{"formula": "non-crystalline In–Ga–Zn oxide with [In]:[Ga]:[Zn] = 5:1:3", "case": "O atom (bonded to 4 In; 3.23 Å from the defect) at interstitial H (charge +1; as a hydroxyl; nearest metals In at 2.5 Å, Ga at 2.5 Å, Zn at 2.9 Å, In at 2.9 Å and In at 3.1 Å)", "xc": "LAK on r2SCAN geometries", "remark": "such values missed their lab check; a learned potential made the glass; includes a lasting rearrangement of the glass", "quadrupole coupling C_Q of ¹⁷O [MHz]": 2.74}
{"formula": "Si3N4/GaN system (polar GaN orientations)", "case": "Si atom (bonded to 4 N at 1.72 to 1.94 Å; 0.0 Å from the defect's centre; 0.6 Å into the amorphous Si3N4 from the interface at the N face (000-1) of GaN) at a Si dangling bond (backed by three N) (charge +1; 0.6 Å into the amorphous Si3N4 from the interface at the N face (000-1) of GaN) in a stack", "xc": "r2SCAN ΔSCF on HSE06 geometries", "remark": "atoms' shifts narrowly missed their lab check; one small model of the interface; the frozen core made Si's shifts 12% too large in test molecules", "core-level Si 2p binding-energy shift (relative to the mean line inside the amorphous Si3N4 without the defect) [eV]": 0.73}
{"formula": "cubic OsAl", "sg": "#221", "case": "tungsten dopant on an aluminum site (W(Al))", "xc": "RPBE on r2SCAN geometries", "remark": "not checked against measurements", "solution energy (against bulk W and bulk Al) [eV]": 0.13}
{"formula": "the reaction Ir(CH2CHCH2)(CO)3* → Ir(CH2CHCH2)(CO)2* + CO* on Ir(211) precovered with 2.2 CH2CHCH2 per nm²", "case": "1.82 nm² cell", "xc": "harmonic transition-state theory on optB88-vdW//rev-vdW-DF2", "remark": "the same calculation in rev-vdW-DF2 missed its lab check on clean surfaces' barriers; may be too fast, as any rise to the separated fragments isn't counted", "log10 of the reaction probability per collision from the gas (300 °C, if the layer doesn't block it)": 0.0}